PtTa in Pmma, orthorhombic was studied in r2SCAN, where its B0 equals 263 GPa.
Within r2SCAN, Sn15MoGe32Si16 in P-4, tetragonal is found to have a B0 of 69 GPa.
ErHoB8 in Cmmm, orthorhombic was studied in r²SCAN+rVV10, where its B0 equals 190 GPa.
Within r2SCAN, AuAgRh2Ti3 in Cmmm, orthorhombic is found to have a B0 of 153 GPa.
ReAlSi in P4/nmm was studied in r2SCAN, where its B0 equals 223 GPa.
Within r2SCAN, W2HfO6 in P21/c, monoclinic is found to have a B0 of 274 GPa.
NaTi5O4 in R3m was studied in r²SCAN+rVV10, where its B0 equals 175 GPa.
Within r²SCAN+rVV10, CdSb2 in I4122, tetragonal is found to have a B0 of 36 GPa.
Mn2Ni4InGa in P4/mmm was studied in r2SCAN, where its B0 equals 152 GPa.
Cs2SiSe3 in C2/m was studied in PBEsol, where its B0 equals 13 GPa.
Within LDA, In3N in Imm2, orthorhombic is found to have a B0 of 52 GPa.
indium antimony telluride in P-3m1, trigonal was studied in r²SCAN+rVV10, where its B0 equals 53 GPa.
Within r2SCAN, LuGeO3 in P41212 is found to have a B0 of 150 GPa.
TaCu2AgTe4 in P-42m, tetragonal was studied in r2SCAN, where its B0 equals 28 GPa.
Within r2SCAN, Co2GeAs3 in P21, monoclinic is found to have a B0 of 134 GPa.
Rb2Ir3Pt7Si5 in C2 was studied in PBEsol, where its B0 equals 141 GPa.
LiTlHgZnS4 in I-4 was studied in r2SCAN, where its B0 equals 50 GPa.
ZrSc3N in P63/mmc, hexagonal was studied in r2SCAN, where its B0 equals 89 GPa.
Within r2SCAN, Zn4InAlAs2Se4 in C2 is found to have a B0 of 63 GPa.
CdI2-type zinc dihydroxide was studied in r²SCAN+rVV10, where its B0 equals 68 GPa.
PdBi3 in P-3m1 was studied in r2SCAN, where its B0 equals 66 GPa.
V17S32 in P-1, triclinic was studied in r2SCAN, where its B0 equals 40 GPa.
WRe in P21/m was studied in r2SCAN, where its B0 equals 350 GPa.
BiSbO3 in Imma, orthorhombic was studied in r2SCAN, where its B0 equals 23 GPa.